{"formula": "ZrV2", "sg": "I41/amd, #141", "case": "ε_biaxial = -1.2%, strain plane (001)", "xc": "GGA-PBEsol", "N(E) within ~0.4 eV of E_F [states/eV per atom]": 1.780}
{"formula": "MgZnSi2As4", "sg": "I-4, #82", "xc": "PBEsol+D3(BJ)", "remark": "doubtful", "conduction-band effective mass [mₑ]": 0.10}